Calculated properties

- ordered Hf₀.₅Zr₀.₅NbO₄ (Pm): WC density of states within about 0.4 eV of the Fermi level 0.403 states/eV per atom
- GaAlBi2 (P-4m2), +1.5% shear strain between [100] and [001]: DFT-PBE mean distance to the nearest neighbour 2.785 Å, shortest distance from Al to its first shell of neighbours 2.783 Å, longest distance from Al to its first shell of neighbours 2.796 Å
- ordered CaSiS₁.₅Te₁.₅ (C2/m): PET-OMAD-S (machine-learned potential) (remark: doubtful: it includes the strain energy of another functional's geometry) energy of formation -0.79 eV/atom
- Zn3PSb (Pmm2), +2.4% biaxial strain in the (001) plane: MACE-MPA-0 (machine-learned potential) volume 22.2 Å³/atom
- Pb3SeTe2 (P-6m2): DFT-PBE shear modulus (Hill average) 18.43 GPa, Young's modulus (Hill average) 48.33 GPa, elastic constant C11 57.74 GPa, elastic constant C12 32.04 GPa, elastic constant C13 32.41 GPa, elastic constant C33 78.87 GPa
- ordered Zn₀.₅Cd₀.₅Pb₂O₃ (Cm): DFT-PBE computed band gap 1.44 eV
- PbGe₂SnTe₅ (P3m1), (0001)-plane biaxial strain: +2%, cell clamped out of plane: rev-vdW-DF2 energy relative to the unstrained cell 5.940 meV/atom, mean in-plane stress, positive in tension 1.605 GPa
- ordered Na₂Se₀.₂₅S₀.₇₅ (Pm3̄m): AM05 volume 24.3 Å³/atom